Simulation summary

At the HSE06+SOC level, the interface of Zn0.5Cd0.5Te with Zn0.375Mg0.625Te, pseudomorphic on Zn0.5Cd0.5Te(001) shows an electron barrier from the first layer into the second of 0.495 eV, a hole barrier from the first layer into the second of 0.442 eV, a calculated first layer's gap of 1.56 eV and a calculated second layer's gap of 2.49 eV. At the r²SCAN+rVV10 level, a P63/mmc CuAlO2(10-10)/F-43m InP(100) junction shows a shortest distance across of 1.67 Å. At the r2SCAN level, the interface between La3Pt and a-Al2O3 (remark: a learned potential made the glass; this method failed a lab check: effective work function on HfO₂) shows an effective work function of 3.41 eV. At the r²SCAN+rVV10 level, I-42d CuAlS2(110) on P42/nmc ZrO2(100) shows a work of separation of 1.67 J/m², a shortest distance across of 1.82 Å and an interface dipole of 2.94 eV. At the r²SCAN+rVV10 with HSE06 band edges level, Fm-3m MgO(100) deposited on Fd-3m ZnAl2O4(100) shows a valence offset (film less substrate) of 1.63 eV and a conduction offset (film less substrate) of 2.28 eV. According to r²SCAN+rVV10 with HSE06 band edges, Pbcm CaNb2O4(010) covered by Fm-3m Pt(111) (remark: this method failed a lab check: a barrier's change between two metals on one substrate) has an electron barrier of 2.07 eV and a hole barrier of 0.0212 eV. At the a fit to the RPA's screening (on r²SCAN's bands) level, LuBO3 [P31] shows an inverse range of the screening of 1.50 Å⁻¹. At the r²SCAN+rVV10 with HSE06 band edges level, I41/amd ZrSiO4(110) covered by I4/mcm TiSb2(110) (remark: this method failed a lab check: a barrier's change between two metals on one substrate) shows an electron barrier of 1.89 eV and a hole barrier of 4.60 eV. At the r²SCAN+rVV10 with HSE06 band edges level, Fd-3m C(100) covered by Pnma Cr3C2(100), lattice match 3 (remark: this method failed a lab check: a barrier's change between two metals on one substrate) shows an electron barrier of 4.31 eV and a hole barrier of 0.995 eV. According to r²SCAN+rVV10 with HSE06 band edges, P6/mmm Li3N(10-10) covered by P63/mmc Ti(0001) (remark: this method failed a lab check: a barrier's change between two metals on one substrate) has an electron barrier of 0.0637 eV and a hole barrier of 1.94 eV. According to r²SCAN+rVV10 with HSE06 band edges, P-3m1 MgI2(0001) deposited on P63/mmc InSe(0001) has a valence offset (film less substrate) of -1.03 eV and a conduction offset (film less substrate) of 1.99 eV. According to r²SCAN+rVV10 with HSE06 band edges, Fm-3m NaCl(110) deposited on P31c Si3N4(10-10) has a valence offset (film less substrate) of -1.60 eV and a conduction offset (film less substrate) of -1.05 eV. According to r²SCAN with hybrid band edges, the a-AlLaO3/4H-SiC interface (remark: a learned potential made the glass; this method failed a lab check: barrier for electrons) has an electron barrier of 0.792 eV. At the r2SCAN level, a (511)-oriented surface of NbW9 [Cmmm] shows a work function of 4.77 eV. At the r²SCAN+rVV10 level, a Pm-3m LaB6(111)/Fm-3m PtIn2(111) junction shows a work of separation of 1.16 J/m², a shortest distance across of 2.32 Å and a contact potential of -0.488 eV. According to r2SCAN, Ag dissolved in Al at 600 K has a free energy of segregation to grain boundaries of -0.218 eV, a segregation energy at the deepest site of -0.273 eV and a volume added per dissolved atom of 1.89 Å³.